Simulation summary

crystal  space group  theory  remark  E_f [eV per atom]
AuBiTe2  R-3m  OFR2  -  -0.02
Al2Cs2As2S  C2/m  RPA@r²SCAN  -  -1.01
W2YCsO8  P-3m1  DFT-PBEsol  -  -2.58
Ag2CaSe4  I4_1/a  DFT (r2SCAN)  -  -0.60
SnAl2Ni3  P-3m1  DFT-PBEsol  -  -0.45
Be2Cd2STe3  P3m1  vdW-DF3-opt1  -  -0.33
Sr2SF2  I4/mmm  r²SCAN+D4  -  -3.49
ZnCd5S5Te  Cm  DFT-PBEsol  -  -0.50
Al2RhNi  I-4m2  DFT-PBEsol  -  -0.69
Cu3Ru  Cmmm  vdW-DF2  -  0.15
CuMoCo  P4/nmm  PET-OMat-S (machine-learned potential)  -  0.16
Zr2Cu3In2  R-3m  DFT (LDA)  doubtful: it includes the strain energy of another functional's geometry  -0.05